{"compound": "4H-SiC(0001), with one H on each top Si atom, after replacing 9.2 H per nm² by Cl", "system": "removal of one surface atom as SiCl(g), 0.98 nm² cell", "method": "rev-vdW-DF2//r2SCAN+rVV10", "remark": "not checked against measurements; a rebuilt layer, which a real surface needn't reach; an upper bound; on the hexagonally stacked one of this polytype's two terraces", "removal energy (at the easiest site found, with any ligands taken from the surface) [eV]": 8.20}
{"compound": "diamond cubic Si", "space_group": "Fd-3m", "system": "interstitial Mg, charge +1, spin 1/2, about Td symmetry, nucleus: Si with 4 Si at 2.36 Å, 4.73 Å from the atom with the most spin, mean of 4 alike", "method": "HSE06", "remark": "probably depends on the cell's size; sensitive to the k-mesh; the isotropic part lacks core polarization", "isotropic ²⁹Si hyperfine coupling a [MHz]": -25.1, "axial ²⁹Si hyperfine coupling b (A∥ = a + 2b) [MHz]": -0.36}
{"compound": "Ni₃Si (trinickel silicide)", "space_group": "Pm-3m, no. 221", "system": "Bi diffusion via vacancies, from Bi_Ni plus V_Ni, ground-state pair has Bi moved to the Si sublattice, rich-limit chemical potentials from the elements or vanishing vacancy formation energy, competing compounds neglected", "method": "PBEsol on r2SCAN geometries", "remark": "the same calculation in r2SCAN missed its lab check; an upper bound; diffusion in real samples may be far faster", "activation energy of diffusion with equilibrium vacancies (Ni-rich) [eV]": 2.29, "activation energy of diffusion with equilibrium vacancies (Si-rich) [eV]": 1.58}
{"compound": "amorphous oxide of In and Zn in the atomic ratio 2:1", "system": "In atom (bonded to 5 O; 3.27 Å from the defect) at an O vacancy with one H 2.8 Å away (charge -1; as H on metal; the missing O was bonded to 3 In; the metals nearest to the vacant site are In at 1.4 Å, Zn at 2.0 Å, Zn at 2.4 Å, In at 2.5 Å and Zn at 3.2 Å)", "method": "HSE06 on r2SCAN geometries", "remark": "such values missed their lab check, which had only other elements; a learned potential made the glass; the structure isn't a minimum in HSE06; it may ionize in a larger cell; metals trap two of the electrons, and in HSE06 such forms are almost never as stable as charge +1; the sign means little, as η is near 1", "quadrupole coupling C_Q of ¹¹⁵In [MHz]": 194}
{"compound": "hexagonal lanthanum oxide", "system": "nearest-neighbor Si_{La}–Ge_{La} pair, charge +1, spin 1/2, about C1 symmetry, nucleus: O with 1 Ge at 1.87 Å and 5 La at 2.76 to 3.01 Å, 1.87 Å from the atom with the most spin", "method": "PBEsol on HSE06 geometries", "remark": "this charge is never the stable one", "isotropic ¹⁷O hyperfine coupling a [MHz]": -41.2, "axial ¹⁷O hyperfine coupling b (A∥ = a + 2b) [MHz]": -20.5, "quadrupole coupling eQVzz/h of ¹⁷O [MHz]": -4.26, "net spin on the atom (in its Voronoi cell) [electrons]": 0.135}
{"compound": "Si-O bond rupture in the Si(CF₃)(OH)₂-OSiH₃ model cluster by water in aqueous solution, representing a low-k film or a silane monolayer", "system": "extra explicit H2O: 3, medium: pure water, mechanism: associative", "method": "r2SCAN-D4/SMD//B3LYP-D4", "remark": "this method missed its lab check", "Gibbs energy of the product complex relative to the separated reactants (25 °C) [kJ/mol]": 11.6}
{"compound": "HfC (hafnium carbide)", "space_group": "Fm-3m, no. 225", "system": "Sbᵢ defect", "method": "PBEsol on r2SCAN geometries", "remark": "not checked against measurements; it pushes an atom of C off its site", "solution energy (against bulk Sb) [eV]": 9.68}
{"compound": "amorphous oxide of Ga and Zn in the atomic ratio 2:1", "system": "Ga atom (bonded to 4 O; 3.26 Å from the defect) at an O vacancy holding two H (charge +2; as one H on metal and a hydroxyl; the missing O was bonded to 2 Ga and 1 Zn; nearest metals Ga at 1.8 Å, Ga at 1.9 Å, Zn at 3.2 Å, Ga at 3.4 Å and Ga at 3.5 Å)", "method": "r2SCAN", "remark": "such values missed their lab check; a learned potential made the glass", "quadrupole coupling C_Q of ⁷¹Ga [MHz]": -12.9, "field-gradient asymmetry η": 0.89}
{"compound": "bare tetragonal SrTiO3(001), SrO-ended", "system": "ordered monolayer of the phosphonic acid C12H27O3P (R-PO(OH)2 → RPO3H* + H*, R = dodecyl, H* on a surface anion), coverage 3.3 molecules nm⁻², 1 per surface cell", "method": "BEEF-vdW on rev-vdW-DF2 geometries", "remark": "not checked against measurements; protons moved, so the layer isn't quite the equation's product; includes a rearrangement of the surface", "reaction energy per molecule (from the uncoated surface and the gas, negative if favourable) [eV]": -3.79}
{"compound": "intermediate in the gas-phase ligand metathesis RuF₅ + SiH₂I₂ → RuF₄I + SiH₂FI", "system": "quartet, with both the old and the new bonds", "method": "ωB97M-V//ωB97X-D3(BJ)", "remark": "not checked against measurements", "enthalpy at 298 K relative to the separated reactants [kJ/mol]": -109.4}
{"compound": "TiSi₂ (titanium disilicide)", "space_group": "Fddd, no. 70", "system": "randomly placed S atoms on Si sites, concentration 18% on the silicon sublattice, 11.9 per 100 sites overall, frozen ions, orientationally averaged", "method": "PBEsol + Kubo-Greenwood", "residual resistivity [μΩ cm]": 90.8, "residual resistivity per defect concentration [μΩ cm per % of sites]": 7.6}
{"compound": "Si-doped wurtzite Al₀.₇₅Sc₀.₂₅N with Si on 6.25% of cation sites and charge-compensating vacancies on 2.08% of cation sites", "system": "(0001)-oriented film at -1% epitaxial strain, biaxial, one Al₃₂Sc₁₂Si₃N₄₈ special quasirandom structure, uniform switching through the hexagonal layered (h-BN-type) phase", "method": "r2SCAN", "remark": "the same calculation in r2SCAN+rVV10 missed its lab check; real films switch at far lower fields", "intrinsic coercive field from the path's steepest slope (forward) [MV/cm]": 30.7, "intrinsic coercive field from the path's steepest slope (backward) [MV/cm]": 32.5}
{"compound": "the gas-phase protolysis TiF4 + HBr → TiBrF3 + HF", "method": "transition-state theory with Eckart tunneling on ωB97M-V//ωB97X-D3(BJ)", "remark": "this method missed its lab check on rates", "log10 of the rate constant in cm³ molecule⁻¹ s⁻¹ (100 °C, high-pressure limit)": -20.6, "log10 of the rate constant in cm³ molecule⁻¹ s⁻¹ (200 °C, high-pressure limit)": -18.9, "log10 of the rate constant in cm³ molecule⁻¹ s⁻¹ (300 °C, high-pressure limit)": -17.8, "log10 of the rate constant in cm³ molecule⁻¹ s⁻¹ (400 °C, high-pressure limit)": -17.0}
{"compound": "NiAl (nickel monoaluminide)", "space_group": "Pm-3m, no. 221", "system": "uniaxial tension along [100] superimposed on a constant hydrostatic pressure of 8 GPa, other stress components relaxed, stress and strain relative to the hydrostatic state", "method": "r2SCAN", "remark": "past the first instability in r2SCAN", "strain enthalpy (at 37.5% tensile strain) [meV/atom]": 314.1}
{"compound": "α-quartz silica", "system": "nearest-neighbor V_{O}–C_{O} pair, N↑ − N↓ equivalent to 0 μB at q = +2 and 1 μB at q = +1", "method": "HISS", "remark": "an unsure charge correction; such values missed their lab check", "vertical emission energy if radiative (electron capture at charge +2) [eV]": 5.92, "vertical photoionization energy (electron release from charge +1) [eV]": 8.53, "vertical emission energy if radiative (hole capture at charge +1) [eV]": 0.44, "vertical photoionization energy (hole release from charge +2) [eV]": 3.05}
{"compound": "hydroxylated bixbyite In2O3(111), with 3.4 bridging OH per nm²", "system": "C atom (in C2F3O2; bonded to 2 O and C) of the adsorbed product of the step OH* + CF3COOH → O2CCF3* + H2O, coverage 0.56 per nm²", "method": "r2SCAN on r2SCAN+rVV10 geometries", "remark": "the product may have lower forms", "Bader charge of C (ground state) [e]": 1.82}
{"compound": "formation of [Sn(C₂H₈N₂)(C₂H₉N₂)(OH)]²⁺ from [Sn(C₂H₉N₂)(OH)(H₂O)₃]²⁺ and C₂H₈N₂ with release of 3 H₂O in aqueous solution", "system": "ligand, in any protonation state: ethylenediamine", "method": "r2SCAN-D4/SMD//B3LYP-D4 with no outer waters", "remark": "the same calculation in ωB97M-V/SMD missed its lab check; the method's mean absolute error on like measurements is 10.1 log units", "log10 of the binding constant at 25 °C": 11.2}
{"compound": "Si-O scission by H₃PO₄(aq) in SiF₃-OGa(OH)₂(H₂O) (Ga silicate cluster)", "system": "microsolvated by 3 extra waters, 1 mol/L etchant, associative route", "method": "ωB97M-V/SMD//B3LYP-D4", "remark": "this method missed its lab check; in ωB97M-V/SMD it lies below a neighboring minimum, so is no barrier from that side; includes the metal's uptake of water; the metal may hold too few waters; forms with a further bridge, which can be much lower, were left out", "Gibbs energy of the fourth transition state relative to the separated reactants (2 H transfers, 25 °C) [kJ/mol]": -19.1}
{"compound": "a bilayer of BiTeBr (Te-Bi-Br from the bottom) in AbC AbC stacking", "system": "sites lettered from the bottom, anions in capitals", "method": "rev-vdW-DF2", "remark": "not checked against measurements; sensitive to the choice of valence shells", "interlayer spacing between the facing atomic planes [Å]": 3.034}
{"compound": "[VO(C₂H₃O₂)(H₂O)₄]⁺ dissolved in water", "system": "distorted octahedral, doublet, ligand bound by 1 carboxyl O; ligand, in any protonation state: acetate", "method": "ωB97M-V/SMD//B3LYP-D4 with no outer waters", "HOMO energy [eV]": -10.261, "LUMO energy (may be a diffuse state) [eV]": 0.153, "continuum solvation energy [kJ/mol]": -369.0, "dipole moment (about the center of mass) [D]": 13.67}
{"compound": "Mg- and Ta-codoped o-Hf₀.₅Zr₀.₅O₂ (Pca2₁), Mg at 6.25% and Ta at 12.5% of the cation sublattice", "system": "0 GPa, Hf₁₃Zr₁₃Ta₄Mg₂O₆₄ quasirandom supercell, single configuration, single domain, 1-axis on the long axis, 3-axis on the polarization vector as defined from cubic fluorite", "method": "r2SCAN", "remark": "not checked against measurements", "piezoelectric constant d33 [pm/V]": -1.9, "piezoelectric constant d31 [pm/V]": -6.6, "piezoelectric constant d32 [pm/V]": -1.9, "piezoelectric constant d15 [pm/V]": -4.6, "piezoelectric constant d24 [pm/V]": 7.5, "piezoelectric constant d33,f of a clamped film (along c) [pm/V]": -3.94}
{"compound": "zinc-blende indium phosphide", "system": "Mg_{In} defect, in the q = -1 charge state", "method": "PBEsol (partly with r2SCAN force constants) + T-matrix", "remark": "not checked against measurements; the defect's scattering is probably a little low; a charged defect's resonance can depend on the cell's size; the change in the bonds probably reaches beyond the atoms calculated", "lowest resonant phonon-scattering frequency (sharp or broad, from the scattering phase shifts) [THz]": 2.8}
{"compound": "amorphous oxide of In and Ga in the atomic ratio 2:1", "system": "O atom (bonded to 3 In and 1 Ga; 3.57 Å from the defect) at an O vacancy (charge +2; the missing O was bonded to 3 In; nearest metals In at 1.8 Å, In at 2.1 Å, In at 2.5 Å, In at 3.3 Å and Ga at 3.3 Å)", "method": "r2SCAN", "remark": "such values missed their lab check; a learned potential made the glass; includes a lasting rearrangement of the glass", "quadrupole coupling C_Q of ¹⁷O [MHz]": 1.05, "field-gradient asymmetry η": 0.11}
{"compound": "amorphous oxide of In and Ga in the atomic ratio 1:1", "system": "O atom (of those within 4 Å) whose 1s level changes most at an O vacancy holding one H (charge -1; with two electrons trapped on metals)", "method": "HSE06 ΔSCF on r2SCAN geometries", "remark": "not checked against measurements; a learned potential made the glass; without the cell's charged background, about 0.2 eV higher per unit of positive charge; some sites may ionize in a larger cell; some sites aren't minima in HSE06; some sites include a lasting rearrangement of the glass; most sites are probably less stable than at charge +1", "core-level O 1s binding-energy shift (relative to its element's mean in the defect-free film, mean over 33 sites) [eV]": -0.38, "core-level O 1s binding-energy shift (relative to its element's mean in the defect-free film, lowest of 33 sites) [eV]": -1.39, "core-level O 1s binding-energy shift (relative to its element's mean in the defect-free film, highest of 33 sites) [eV]": 1.27, "core-level O 1s binding-energy shift (relative to its element's mean in the defect-free film, mean over the 10 sites where it's bonded to 2 In and 1 Ga) [eV]": -0.52, "core-level O 1s binding-energy shift (relative to its element's mean in the defect-free film, mean over the 4 sites where it's bonded to 3 In) [eV]": -0.94, "core-level O 1s binding-energy shift (relative to its element's mean in the defect-free film, mean over the 6 sites where it's bonded to 3 In and 1 Ga) [eV]": -0.36}